formula & space group & system & functional & remark & result \\
\hline
Nb & - & diffusion of the Ru_Nb-Vac_Nb complex, path: the lowest for long-range travel & RPBE & an unconfirmed saddle; the same calculation in PBEsol missed its lab check & lowest principal value of the elastic dipole difference, saddle point minus orientation-averaged ground state (positive = expansive) -1.2 eV; intermediate principal value of the saddle-point elastic dipole tensor relative to the orientation-averaged ground state (positive = expansive) 2.7 eV; largest principal value of the saddle-point elastic dipole tensor relative to the orientationally averaged ground-state dipole tensor (positive for lattice expansion) 2.7 eV \\
gas-phase ion-pair formation e⁻ + MoO2(OiPr) → MoO2⁻ + OiPr⁺ (rearranged) + e⁻ & - & - & CCSD(T)//ωB97X-D3(BJ) & not checked against measurements; some of this molecule's thresholds have a large triples correction & thermodynamic threshold energy at 0 K 8.31 eV \\
the aqueous cleavage of the Si-Ge bond of Si(OH)2F-GeH3 (a cluster model of SiGe) by HF2⁻ & - & 3 further explicit waters, etchant at 1 mol/L, associative path & ωB97M-V/SMD//B3LYP-D4 & this method missed its lab check; ωB97M-V's barriers for Ge and SiGe are far above those from measured etch rates & maximum Gibbs energy rise from the reactants or any minimum to a later transition state at 25 °C 40.6 kJ mol⁻¹; log10 of the per-bond transition state theory rate in s⁻¹ at 25 °C in 1 M etchant 5.7; dilute-limit log k at 25 °C (k = second-order Eyring rate constant per bond in M⁻¹ s⁻¹) 5.7 \\
slab of AlN(10-10) with one OH adsorbed at each top-layer Al site and one H at each top-layer N site & - & etch step *Al + *NH2 + HCl(g) → *Al-Cl + NH3(g) (HCl turning NH2 into NH3; once the site has reacted with 1 HCl), cell area 0.93 nm² & HSE06-D3(BJ)//r2SCAN+rVV10 & not checked against measurements; a barrierless path may exist; includes the relief of any strain from the step before; other bonds change too; the path doesn't form the gaseous product; the surface is metastable, as it has a lower form & reverse activation barrier with respect to the adsorbed final state 2.77 eV \\
Re & P63/mmc & N trapped at a vacancy, N next to 5 Re & PBEsol on rescaled r2SCAN geometries & not checked against measurements & interstitial N–vacancy binding energy without zero-point correction (positive = attractive) 1.01 eV; Eb(N–vacancy) for interstitial N (positive = bound, incl. r²SCAN ZPE) 1.01 eV \\
amorphous Si3N4 terminated with 4.3 F atoms and 4.3 NH groups per nm² & - & etch step (*N)2(*NH)SiF + HCl(g) → (*N)(*NH)SiClF + *NH (HCl breaking the Si-N back bond (to *N)), at the silicon atom that originally has one 1.59 Å Si-F bond and 1.69, 1.80 and 1.84 Å Si-N bonds, losing the 1.80 Å bond, 1.16 nm² per cell & HSE06-D3(BJ)//r2SCAN+rVV10 & not checked against measurements; a ligand bridges two atoms, which the equation doesn't show; its edge-sharing tetrahedra may be unusually reactive; one patch of a glass that a learned potential made; one site of one small amorphous model; the surface is metastable, as it has a lower form & energy of the product state with respect to the non-interacting reactants 0.13 eV \\
Sn adatom defect in free-standing monolayer InSe & - & - & dielectric-dependent range-separated hybrid r2SCAN & such values missed their lab check & (2+/1+) level relative to the valence band maximum 0.90 eV; (2+/1+) level's depth below the conduction band minimum 2.28 eV; vacuum-referenced (+2/+1) charge transition level -6.04 eV; (1+/0) level relative to the valence band maximum 1.99 eV; (1+/0) level's depth below the conduction band minimum 1.19 eV; vacuum-referenced (+1/0) charge transition level -4.96 eV \\
TiSi2 & Cmcm & Mo_i diffusion, a < c < b & DFT (r2SCAN) & - & Bader charge on Mo in the most stable configuration -1.02 e; magnetic moment of Mo in the lowest-energy state 0 Bohr magnetons; relaxation volume in the lowest-energy state 32.7 Å3; minimum Mo-Si distance in the ground state 2.27 Å; minimum Mo-Ti distance in the ground state 2.68 Å \\
Al_Si near the Si3N4/Al0.25Ga0.75N polar-face interfaces & - & 2.6 Å into the amorphous Si3N4 from interface 1, the metal face, (0001), of Al0.25Ga0.75N against Si3N4, at a site bonded to 4 N, Fermi level at the VBM of Al0.25Ga0.75N, against fcc Al and Si & hybrid DFT (HSE06) & one site in one model; the defect moves or rebonds away from this site; a hybrid's energy for a metal is a doubtful reference; not checked against measurements & ΔEf, charge state 0 1.74 eV; ΔEf, charge state -1 2.69 eV \\
ordered Hf0.5Zr0.5O2 & Pc & nitrogen atom occupying an oxygen lattice site next to a silicon atom occupying a hafnium lattice site, orthorhombic (polar), (001) planes occupied alternately by Hf and Zr, defect charge +2, O site with CN = 4, C1 local symmetry & PBEsol at r2SCAN's lattice & - & N–O bond length at the defect 1.363 Å; average distance between the defect Si atom and 3 neighboring O atoms 1.665 Å \\
amorphous Ga2O3 & - & Ga atom (bonded to 4 O; to 5 O without the defect; 2.06 Å from the defect) at an O vacancy (charge 0; the missing O was bonded to 4 Ga; nearest metals Ga at 2.0 Å, Ga at 2.1 Å, Ga at 2.3 Å, Ga at 2.3 Å and Ga at 3.1 Å) & HSE06 on r2SCAN geometries & such values missed their lab check; a learned potential made the glass; the sign means little, as η is near 1 & quadrupole interaction constant C_Q of the ⁷¹Ga nucleus -21.3 MHz \\
reaction TiI4* → TiI3* + I* on Al-terminated γ-TiAl(110) precovered with 17.5 Al per nm² & - & supercell area of 1.37 nm² & harmonic transition-state theory on r2SCAN+rVV10//rev-vdW-DF2 & the same calculation in rev-vdW-DF2 missed its lab check on clean surfaces' barriers; the energy of spin polarization is rev-vdW-DF2's; the slab's lower magnetic state isn't used; may be too fast, as any rise to the separated fragments isn't counted; DFT didn't follow the whole path & log10 of the reactive sticking coefficient at 300 °C 0.0 \\
the reaction Ir(CH2CHCH2)(CO)3* → Ir(CH2CHCH)(CO)3* + H* on Ir(211) precovered with 7.7 O per nm² & - & 1.82 nm² cell & harmonic transition-state theory on optB88-vdW//rev-vdW-DF2 & the same calculation in rev-vdW-DF2 missed its lab check on clean surfaces' barriers; an adsorbed state may be short-lived; it may split as it lands; a lower path, on which other bonds change too, may exist; the path may rise further; only an estimate, as no saddle converged; may be too fast, as any rise to the separated fragments isn't counted & decadic logarithm of the forward rate coefficient in s⁻¹ at 200 °C 3.1; decadic logarithm of the forward rate coefficient in s⁻¹ at 300 °C 4.8; decadic logarithm of the forward rate coefficient in s⁻¹ at 400 °C 5.9 \\
ZnO & - & sulfur atom occupying an oxygen lattice site next to a vacant oxygen site, net spin moment: 1 μB for charge +1, 0 μB for charge 0 & HISS & one charge is never the lowest (negative U); such values missed their lab check & vertical optical emission energy, conduction band to defect, charge +1 before capture 0.21 eV; vertical photoionization energy for electron emission from charge state 0 2.61 eV; vertical optical emission energy, defect to valence band, charge 0 before capture 0.85 eV; vertical optical ionization energy, hole to the valence band, initial charge state +1 3.25 eV \\
Re diffusion along the Σ3(112)[1-10] symmetric tilt GB in bcc Mo & - & - & DFT (r2SCAN) & this method missed its lab check & [1-10] diffusion activation energy, migration plus any defect formation 4.29 eV; [11-1] diffusion activation energy, migration plus any defect formation 4.08 eV; activation energy in the easiest direction minus the bulk value -0.49 eV; Ea,gb(min) − Ea,bulk + ΔE_seg -0.64 eV \\
non-crystalline In–Ga–Zn oxide with [In]:[Ga]:[Zn] = 2:1:3 & - & O atom (bonded to 2 In and 1 Zn; 3.38 Å from the defect) at an O vacancy (charge 0; the missing O was bonded to 2 In and 1 Zn; nearest metals In at 1.7 Å, In at 2.2 Å, Zn at 2.4 Å, In at 3.0 Å and In at 3.1 Å) & DFT (r2SCAN) & such values missed their lab check; a learned potential made the glass & ¹⁷O C_Q 5.46 MHz; quadrupole asymmetry parameter η 0.68 \\
amorphous gallium zinc oxide with an atomic Ga:Zn ratio of 2:1 & - & Ga atom (neighbours O at 1.84, 1.85, 1.86, 1.99 and 2.16 Å; nearest metal Zn at 2.98 Å; 4.64 Å from the defect) at an O vacancy (charge +1; the missing O was bonded to 3 Ga; nearest metals Ga at 1.6 Å, Ga at 2.1 Å, Ga at 2.2 Å, Ga at 3.1 Å and Zn at 3.3 Å) & HSE06 on r2SCAN geometries & a learned potential made the glass; this form is never the stable one in HSE06 & s-orbital spin population in the atom's PAW sphere 0.002 electrons; on-site p spin magnetisation within the PAW radius 0.002 electrons; local d spin magnetization in the PAW sphere 0.001 electrons \\
isolated Ni adatom on a 1T-HfSe2 monolayer & - & - & transition-state theory on rev-vdW-DF2 with r2SCAN+rVV10's prefactor & the same calculation in r2SCAN+rVV10 missed its lab check on barriers & rate constant k_hop(25 °C) per path, easiest direction 0.0035 s⁻¹; rate constant k_hop(100 °C) per path, easiest direction 3.6 s⁻¹; rate constant k_hop(250 °C) per path, easiest direction 9900 s⁻¹; rate constant k_hop(400 °C) per path, easiest direction 800000 s⁻¹ \\
the reaction Rh(C2H4)2(acac)* → Rh(CH3C(O)CHC(CH2)O)(C2H4)2* + H* on Rh(111) precovered with 5.7 NH per nm² & - & 1.57 nm² cell, acac: acetylacetonate & harmonic transition-state theory on rev-vdW-DF2 & this method missed its lab check on clean surfaces' barriers; the barrier may be far too high, as the path may not begin at the reactant's lowest pose; any barrier to entering the layer is left out; may be too fast, as any rise to the separated fragments isn't counted & log10 γ (reaction probability per gas-phase collision with the surface, no blocking by the layer, 300 °C) -6.6 \\
organosilicate glass (SiCOH) with CH2 as a quarter of its bridges (modelled as Si32C16O48H32) & - & reaction Si-C + HBr → Si-Br + H-C of one molecule with one Si-C bond, at one 1.87 Å bond picked for a low product, with the attacked Si bonded to 2 O and 2 C, and the leaving C to 2 H and 2 Si at angles of 103°, 114° and 116° to the bond & r2SCAN+rVV10 & the glass is a bond-switching model; other bonds change too & ZPE(TS) − ZPE(free gas) − ZPE(empty glass) 0.07 eV \\
non-crystalline In–Ga–Zn oxide with [In]:[Ga]:[Zn] = 3:1:2 & - & Ga atom (neighbours O at 1.80, 1.89 and 1.90 Å; H at 1.60 Å; nearest metal Zn at 3.05 Å; 1.6 Å from the defect) at an O vacancy holding one H (charge -1; as H on metal; the missing O was bonded to 3 In and 1 Ga; nearest metals In at 2.0 Å, Ga at 2.1 Å, In at 2.2 Å, In at 2.2 Å and Zn at 3.3 Å) & HSE06 on r2SCAN geometries & such values missed their lab check; a learned potential made the glass; it may ionize in a larger cell; metals trap two of the electrons, and in HSE06 such forms are almost never as stable as charge +1 & quadrupole interaction constant C_Q of the ⁷¹Ga nucleus 27.2 MHz; quadrupole asymmetry parameter η 0.72 \\
amorphous In-Zn oxide (In:Zn = 1:2) & - & O atom (bonded to 1 In and 3 Zn; 3.37 Å from the defect) at an O vacancy (charge 0; the missing O was bonded to 1 In and 3 Zn; nearest metals Zn at 1.7 Å, In at 2.4 Å, Zn at 2.4 Å, Zn at 2.7 Å and Zn at 3.0 Å) & HSE06 on r2SCAN geometries & such values missed their lab check; a learned potential made the glass & ¹⁷O C_Q -2.09 MHz \\
GaF3(01-12) at its fivefold site & - & reaction Ga* + 3 F* + 3 H2(g) → Ga vacancy + GaH3(g) + 3 HF(g) at a top Ga atom (originally bonded to 5 F), 2.01 nm² supercell & RPBE//r2SCAN+rVV10 & r2SCAN+rVV10 missed its lab check on which materials etch & overall reaction energy per atom removed 3.93 eV \\
polar Pca2₁ phase of Hf0.5Zr0.5O2 with 3.12 cat.% Sr and 6.25 cat.% Ta & - & zero stress, single Zr15Hf14Ta2SrO64 SQS, lowest-energy unconstrained switching path found, 32 f.u. reversed & r2SCAN+rVV10 & not checked against measurements & transition-state energy for polarization switching, relative to the initial polar state 47.7 meV per formula unit \\
gadolinium-doped HfO2 in the polar Pca2_1 phase, Gd on 6.25% of cation sites with compensating V_O on 1.56% of O sites & - & ε = +3% (biaxial), (111) film, Hf30Gd2O63 SQS supercell, uniform P reversal along the tetragonal-mediated path & DFT (LDA) & not checked against measurements; the tetragonal structure is no minimum here, so the path may pass by others & transition-state energy for polarization switching, relative to the initial polar state 34.3 meV per formula unit; energy of the switched state relative to the initial state, with the dopant sites unchanged 14.8 meV per formula unit; switched charge density along c divided by two (Ps) 42.8 μC cm⁻² \\
TaAs & I41md & free-standing 1.17 nm thick (001) film, 8 atomic layers thick, inequivalent surfaces, Ta-terminated top covered by an ordered oxygen overlayer at 8.4 atoms nm⁻², T = 300 K, current ∥ the less conductive in-plane ⟨100⟩ axis & PBEsol on rescaled r2SCAN geometries & not checked against measurements & width-normalized ballistic conductance at ΔEF = -0.2 eV 6.55 G₀/nm; width-normalized ballistic conductance at ΔEF = -0.1 eV 5.82 G₀/nm; width-normalized ballistic conductance at ΔEF = +0.1 eV 3.67 G₀/nm; width-normalized ballistic conductance at ΔEF = +0.2 eV 3.59 G₀/nm \\
transition state for conversion of SiH3N(CH3)2 and PH3 into PH2SiH3 and HN(CH3)2 by homogeneous vapor-phase protonolysis & - & S = 0 pathway & ωB97X-D3(BJ) & - & absolute value of the imaginary frequency 280 1/cm; net Hirshfeld charge on the first reactant moiety 0.34 e \\
amorphous Ga-Zn oxide (Ga:Zn = 1:2) & - & O atom (bonded to 1 Ga and 2 Zn; 3.33 Å from the defect) at an O vacancy with one H 2.4 Å away (charge -1; as H on metal; the missing O was bonded to 1 Ga and 3 Zn; the metals nearest to the vacant site are Zn at 1.6 Å, Ga at 1.8 Å, Zn at 2.0 Å, Zn at 2.5 Å and Zn at 3.5 Å) & DFT (r2SCAN) & not checked against measurements; a learned potential made the glass; metals trap two of the electrons, and in HSE06 such forms are almost never as stable as charge +1; without the cell's charged background, about 0.2 eV higher per unit of positive charge; with the core hole its sign may differ & initial-state oxygen 1s core-electron binding energy minus its mean value in the film without defects -0.07 eV; O 1s BE shift (initial state only, same atom, defective minus pristine) -0.04 eV \\
near-interface Ge dangling-bond defect backed by one Ge and two Si at SiO2 on relaxed Si0.25Ge0.75(001) & - & 0.9 Å into the Si0.25Ge0.75 from interface 1, total charge 0, reaction: Ge• + H2 → Ge-H + H & LC-ωPBE & one path at one site in one model; the same calculation in HSE06 missed its lab check & reaction energy at infinite separation of reactants and products 1.13 eV \\
RhSi & Pnma & vacancy-assisted niobium migration, substitutional on the Rh site, paired with a Rh vacancy, b < a < c setting, chemical potentials limited by the elemental phases or spontaneous vacancy formation, competing compounds neglected & PBEsol on r2SCAN geometries & the same calculation in r2SCAN missed its lab check; may not be converged with the cell's size; an upper bound; diffusion in real samples may be far faster & Q with thermal equilibrium vacancies (Rh-rich limit) 5.30 eV; Q with thermal equilibrium vacancies (Si-rich limit) 3.53 eV \\
aqueous Ge(OH)-OGeOH + HCl reaction (Ge–O cleavage, GeO cluster model) & - & 1 M pre-complexed etchant, +3 explicit H2O, associative route & ωB97M-V/SMD//B3LYP-D4 & this method missed its lab check & relative free energy ΔG of the adduct IM1 at 25 °C (separated reactants taken as zero) -30.3 kJ mol⁻¹; Gibbs free energy change from the isolated reactants to the second transition state (hydrogen transfer) at 25 °C -8.0 kJ mol⁻¹; ΔG of the second intermediate vs. separated reactants (adduct, 25 °C) -14.8 kJ mol⁻¹; Gibbs free energy of TS3 (H transfer) relative to the separated reactants at 25 °C -8.7 kJ mol⁻¹; ΔG(INT3, adduct) vs. separated reactants at 25 °C -23.7 kJ mol⁻¹; Gibbs energy of the fourth transition state relative to the separated reactants (Ge-Cl forms and Ge-O breaks, 25 °C) -8.2 kJ/mol \\
bare MgO(100) & - & etch step PF3(g) → F (on 2 Mg) + PF2 (on 2 Mg and 1 O), with the surface's Mg-O parted (PF3 breaking its P-F bond), 1.41 nm² cell & r2SCAN+rVV10 & the path starts from an adduct; the saddle covers only a later part of the step; the saddle may be that of another motion & zero-point correction to the activation barrier (from the start of the path) -0.01 eV \\